DFT results

Within optB88-vdW//rev-vdW-DF2, the CCHC(C)CHO + O → CCHC(C)CO + OH reaction with all species adsorbed on Ru(10-11) (remark: the same calculation in rev-vdW-DF2 missed its lab check) is found to have an E_a relative to separately adsorbed reactants of 1.66 eV.